{"formula": "Pd2Al", "sg": "Pnma", "case": "r2SCAN structure, axes b < a < c", "xc": "HSE06", "Sharvin conductance per unit area through the (001) plane [×10¹⁵ S/m²]": 0.630, "Sharvin conductance per unit area through the (100) plane [×10¹⁵ S/m²]": 0.448, "Sharvin conductance per unit area through the (010) plane [×10¹⁵ S/m²]": 0.599, "Sharvin conductance per unit area through the (110) plane [×10¹⁵ S/m²]": 0.559, "Sharvin conductance per unit area through the (101) plane [×10¹⁵ S/m²]": 0.504, "Sharvin conductance per unit area through the (011) plane [×10¹⁵ S/m²]": 0.643}
{"formula": "gas-phase fragmentation of the WO₂S⁻ anion to WO₂⁻ and atomic sulfur", "xc": "ωB97M-V//ωB97X-D3(BJ)", "remark": "not checked against measurements", "fragmentation energy at 0 K [eV]": 5.88}
{"formula": "alpha-quartz SiO₂", "case": "(Ga_{Si} + Hᵢ) complex, μ_tot(q = 0) = 0 μB, μ_tot(q = -1) = 1 μB", "xc": "r2SCAN", "remark": "it has rearranged away from the named sites; one charge is never the lowest (negative U)", "mass-weighted atomic displacement between the relaxed 0 and -1 charge states [amu^½ Å]": 8.59, "maximum displacement of any atom between the q = 0 and q = -1 geometries [Å]": 0.86}
{"formula": "OH⁻ attack on Si(OCH₃)₂(CH₂CH₂CH₃)-OCH₃ in aqueous solution with Si–O bond cleavage", "case": "3 additional explicit water molecules, 1 M etchant, associative mechanism", "xc": "r2SCAN-D4/SMD//B3LYP-D4", "remark": "this method missed its lab check", "relative Gibbs energy of the pre-reactive complex (25 °C, separated reactants as zero) [kJ mol⁻¹]": 33.6, "ΔG‡(TS1) vs. separated reactants (Si–O formation, 25 °C) [kJ mol⁻¹]": 78.0, "ΔG(separated reactants → intermediate adduct) at 25 °C [kJ mol⁻¹]": 32.6, "G_rel of transition state 2 (H transfer and Si–O bond rupture, 25 °C, zero at the isolated reactants) [kJ mol⁻¹]": 53.1, "Gibbs free energy of the product complex relative to the separated reactants at 25 °C [kJ mol⁻¹]": -8.2}
{"formula": "gas-phase NbCl₅(CO) fragmenting into NbCl₄(CO) and atomic chlorine", "xc": "r2SCAN-D4//ωB97X-D3(BJ)", "remark": "not checked against measurements", "ΔE_diss(0 K) [eV]": 3.01}
{"formula": "Al adatom on the Al/Sc-terminated (100) surface of Cu3Au-type Al₃Sc", "case": "bulk-truncated surface, most stable termination", "xc": "RPBE", "remark": "the same calculation in r2SCAN missed its lab check on pure metals' adatoms", "E_m [eV]": 0.19, "Arrhenius activation energy for diffusion (formation + migration), stoichiometric material at 300 °C [eV]": 1.31}
{"formula": "amorphous TiO₂ surface with an OH density of 4.1 nm⁻²", "case": "reaction [C5H13O2Si]* + Ru(tmm)(CO)3 → [C5H13O2Si]Ru(tmm)(CO)2* + CO (Ru(tmm)(CO)3 = tricarbonyl(trimethylenemethane)ruthenium) at a full inhibitor layer of trimethoxy(propyl)silane (bound by Si(nPr)(OMe)3 + H* → SiC5H13O2* + CH4O; 2.0 per nm²), less one molecule per cell,, 10 Pa gas pressure, 1.46 nm² cell", "xc": "transition-state theory on HSE06-D3(BJ)//r2SCAN+rVV10", "remark": "not checked against measurements; one patch of a glass that a learned potential made; with estimated vibrations", "log10 of the site-normalized net reaction rate in s⁻¹ at 150 °C, with competing channels neglected": -17.2, "log10 of the site-normalized net reaction rate in s⁻¹ at 250 °C, with competing channels neglected": -14.2, "log10 of the site-normalized net reaction rate in s⁻¹ at 350 °C, with competing channels neglected": -12.1}
{"formula": "α-AlF3(01-12) with one added AlF3 unit", "case": "ligand transfer F* + AlCl(CH3)2 → CH3* + AlFCl(CH3), which hands CH3 to the added Al atom (originally bonded to 5 F; already with 2 CH3 in place of as many F), 1.92 nm² cell", "xc": "r2SCAN+rVV10", "remark": "this method missed its lab check on barriers; a higher saddle may lie on the way; other bonds change too", "barrier for the reverse step, starting from the adsorbed products [eV]": 1.20, "E_a,overall (largest rise from any state to a later one, incl. desorption) [eV]": 2.46}
{"formula": "alpha-Al2O3", "sg": "R-3c", "case": "vacancy of O next to a vacancy of O, in its lowest form at each charge", "xc": "r2SCAN", "remark": "not checked against measurements", "relaxation volume of the defect with charge 0 [Å³]": -2.0, "formation energy sensitivity to equibiaxial tensile strain in the (001) plane for the defect with charge 0, ∂E_form/∂ε [meV/%]": 66, "minimum ∂E_form/∂ε over orientations, uniaxial tension along [100] with lateral relaxation, charge state 0 [meV/%]": 0, "rate of change of the formation energy with uniaxial-stress tensile strain along [100], q = 0, highest value over orientations [meV/%]": 42}
{"formula": "gas-phase dissociative ionization e⁻ + InCl3(NHMe2) → InCl3⁺ + HNMe2 + 2 e⁻", "xc": "PBE0-D3(BJ)//ωB97X-D3(BJ)", "remark": "not checked against measurements", "thermodynamic energy threshold E_thr at 0 K [eV]": 12.30}
{"formula": "free pair of neutral beryllium and zirconium atoms", "case": "unrestricted formalism, lowest electronic state obtained", "xc": "scalar-relativistic r2SCAN", "number of excess majority-spin electrons at a distance of 0.9 Å": 0.00, "number of excess majority-spin electrons at a distance of 1 Å": 0.00, "number of excess majority-spin electrons at a distance of 1.1 Å": 0.00, "number of excess majority-spin electrons at a distance of 1.2 Å": 0.00, "number of excess majority-spin electrons at a distance of 1.3 Å": 0.00, "number of excess majority-spin electrons at a distance of 1.4 Å": 0.00}
{"formula": "the reaction Ir(CH2CHCH2)2* → Ir(CH2CHCH2)* + CH2CHCH2* on Ir(111)", "xc": "optB88-vdW//rev-vdW-DF2", "remark": "the same calculation in rev-vdW-DF2 missed its lab check; the saddle is mainly another motion than the bond's breaking", "activation barrier relative to the adsorbed reactant [eV]": 0.60}